Computed values

When Ti on Hf's site next to Y on Hf's site in HfSiO4 (I41/amd) (charge 0, spin 1/2, about C1 symmetry, nucleus: Hf with 8 O at 2.08 to 2.69 Å, 4.74 Å from the atom with the most spin) is calculated with PBEsol on HSE06 geometries, the integrated spin magnetization in the atom's Voronoi volume is 0.002 electrons.
When Zr substituting for Al in InAl3P4 (P-43m) (an ordered alloy) is calculated with HSE06 (remark: a further charge may be stable; this method missed its lab check), the maximum stable charge state is 1 e and the lowest charge state that is stable is 0.00 e.
When SiH2I2/Si-terminated NiSi2(111) with an I precoverage of 6.1 nm⁻² (1.15 nm² cell) is calculated with rev-vdW-DF2, the d(I–Si) in the adsorbate is 2.46 angstrom and the d(Si–H) in the adsorbate is 1.49 angstrom.
We ran r2SCAN on HSE06 geometries on Ru substituting for Sn in rutile tin(IV) oxide (P42/mnm) (charge 0, spin 1, about D2h symmetry, nucleus: O with 3 Sn at 2.05 to 2.06 Å, 3.81 Å from the atom with the most spin, mean of 4 alike) (remark: in a test radical the isotropic part was over 25% off the all-electron value) and found that its isotropic hyperfine interaction with the oxygen-17 nucleus is -0.78 MHz and its axial component of the ¹⁷O hyperfine tensor, (A∥ − A_iso)/2 is -0.36 MHz.